First-principles data

We ran DFT (r2SCAN) on Ti impurity at the Σ9 (114)[1-10] symmetric tilt grain boundary in face-centered cubic Cu (substituted for Cu where the boundary is most open, one solute atom per 1.08 nm² of grain boundary) (remark: this method missed its lab check) and found that its segregation energy from a substitutional site in bulk Cu (negative if bound) is -0.42 eV.